DFT results

Crystal	Space group	System	lab value	Functional	Bulk modulus [GPa]
CdPa2O6	I41/amd, tetragonal	-	-	r2SCAN meta-GGA	112
Ni5Cu4Be3	P4/mmm, tetragonal	-	-	r2SCAN meta-GGA	190
Nb3Cr3BP2	P-62m, hexagonal	-	-	r2SCAN meta-GGA	251
AcCmO3	Pnma, orthorhombic	-	-	r2SCAN meta-GGA	129
Ti2ZnN	P63/mmc, hexagonal	-	-	r2SCAN meta-GGA	153
ScBN2	R-3m	-	-	r2SCAN meta-GGA	154
TbMg9	R-3m	-	-	DFT (PBE)	37
YRu2B2	Fddd, orthorhombic	-	-	r2SCAN meta-GGA	191
Sn2Mo3O8	R3m, rhombohedral	-	-	r2SCAN+rVV10	52
ThB6	Pm-3m	no spin	-	DFT (PBE)	198
CaGeN	P4/nmm, tetragonal	-	-	r2SCAN meta-GGA	89
WMoCr2Rh6	P21/m, monoclinic	-	-	r2SCAN meta-GGA	245
TiVP	Pnma, orthorhombic	-	-	r2SCAN meta-GGA	197
NdNbB2S	P3m1, trigonal	-	-	DFT (PBE)	155
ScW3OsB5	Cmcm, orthorhombic	no spin	-	r2SCAN meta-GGA	313
Na2UO4	Cmmm, orthorhombic	-	-	r2SCAN meta-GGA	44
Cs2AgAuCl6	I4/mmm	-	-	r2SCAN+rVV10	23
WCrReP	I-42m, tetragonal	-	-	r2SCAN meta-GGA	257
CuAlS2	P3m1, trigonal	-	CuAlS2 (chalcopyrite, I-42d): bulk modulus = 94 GPa	r2SCAN meta-GGA	99
YIr2B	P6222	-	-	DFT (PBE)	190
CsEuI3	Pnma, orthorhombic	-	-	r2SCAN+rVV10	15
W5SiB2	I4/mcm	-	-	r2SCAN meta-GGA	323
α-B	R-3m	-	B (β, R-3m): bulk modulus = 185 GPa (fit to 10 GPa, neutron diffraction)	DFT (PBE)	211
W5CrP2	P-4m2	-	-	r2SCAN meta-GGA	259
Ti9Mo3Si4B2	P-62m	-	-	r2SCAN meta-GGA	178
Sn2(PO4)Cl	Ama2, orthorhombic	-	-	r2SCAN+rVV10	39
K2PtC2	P63/mmc, hexagonal	-	-	r2SCAN meta-GGA	45
ZnIn2Br4	P21	-	-	r2SCAN+rVV10	15
ThIr2Be2	I4/mmm, tetragonal	no spin	-	r2SCAN meta-GGA	148
Hf5TaOs3Cu	P4/nmm	-	-	r2SCAN meta-GGA	191
C15 LuIr2	-	-	-	DFT (PBE)	208
Ag2CdSnSe4	Pmn21, orthorhombic	-	-	r2SCAN+rVV10	50